DFT results

Pt2 S1 Se5 Ta1 (Cm, No. 8), neutral Pt vacancy (next to 1 S and 5 Se), 36-atom cell / rVV10 / density of states within about 0.4 eV of the Fermi energy 0.344 states/eV per atom
B1 Pt2 (P6_3/mmc, No. 194) / PET-OMat-S (machine-learned potential) / volume per atom 13.0 Å^3/atom
Au3 Pd13 (Amm2, No. 38), Ni substituting for Pd (site 1 of 7), 1 in 26 / hybrid DFT (HSE06) (remark: doubtful) / spin polarisation near the Fermi level -65.52 % / total magnetization of the cell 10.52 Bohr magnetons
F6 Hf1 Mn1 (Fm-3m, No. 225), neutral Hf interstitial, 32-atom cell / DFT (r2SCAN) / total magnetization of the cell 24 Bohr magnetons / maximum local spin moment 4.413 Bohr magnetons
Cu4 Pt3 (I4/mmm, No. 139), (100) facet, 4.1 Å film / hybrid DFT (HSE06) (remark: doubtful) / work function 4.86 eV
Ca5Ge3 (I4/mcm), Al substituting for Ge (9-fold site), 1 in 12 / DFT-PBEsol / energy of substitution 1.49 eV
Co2 Pd1 Sc3 (P4/mmm, No. 123) / r2SCAN+rVV10 / density of states within about 0.4 eV of the Fermi energy 0.377 states/eV per atom / spin polarisation near the Fermi level 41.04 % / maximum local spin moment 1.231 Bohr magnetons
CdAl4P4Se (R3m), neutral Al-on-P antisite (site 1 of 4), 40-atom cell, from the pure elements / DFT-PBEsol (remark: doubtful) / energy of formation 3.51 eV
tetragonal Sr2CoWO6, (100) facet, 8.3 Å film / DFT (r2SCAN) (remark: not the ground state) / surface energy σ 1.23 J/m²
Au3 Pt1 (R-3m, No. 166), (11-20) facet, 4.3 Å film / DFT (LDA) (remark: doubtful: it includes the strain energy of another functional's geometry) / surface energy σ 2.06 J/m²
Al2 In3 Sb5 (Imm2, No. 44), (100) facet, 6.8 Å film / DFT-PBEsol / surface energy σ 0.53 J/m²
RaCoN3 (C2/m), (010) surface, 6.7 Å film / DFT (r2SCAN) / ⟨dNN⟩ 1.706 Å / geometric slab thickness excluding atomic radii 4.441 Å / shortest interatomic distance 1.165 Å
Al4 Ge2 Ni1 Y1 (R-3m, No. 166), (11-20) facet, 6.1 Å film / DFT (r2SCAN) / density of states within about 0.2 eV of the Fermi energy 0.365 states/eV per atom
In7 Te1 (Fm-3m, No. 225), neutral In interstitial, 32-atom cell / r2SCAN+SOC / density of states within about 0.4 eV of the Fermi energy 0.416 states/eV per atom
SiO2 (C2), V substituting for Si (site 4 of 4), 5% V / DFT-PBEsol / a-axis lattice constant 7.708 Å / b 12.01 Å / c-axis length 4.945 Å / average distance from the impurity site to the 4 nearest atoms 1.775 Å / change in cell volume per atom 1.562 %
Cl6 Mn1 Na1 Tl2 (I4/m, No. 87), Sr substituting for Na, 1 in 5 / DFT (r2SCAN) / calculated maximum bandgap in the neighbourhood of the Fermi energy 1.690 eV / calculated ε(lowest unoccupied) − ε(highest occupied) 0.000 eV